Calculated properties

We ran RPBE//rev-vdW-DF2 on CHCCCH* → CHCCC* + H* on Ru(10-15) and found that its reaction barrier measured from the adsorbed reactant is 0.85 eV and its transition-state energy relative to the gas-phase reactant is -2.80 eV.

When detachment of CH3NCH2 from surface-bound Mo(CH3NCH2), with both CH3NCH2 and Mo staying adsorbed, on Mo(321) is calculated with rev-vdW-DF2 (remark: this method missed its lab check; an earlier saddle may be higher), the reaction barrier measured from the adsorbed reactant is 0.29 eV.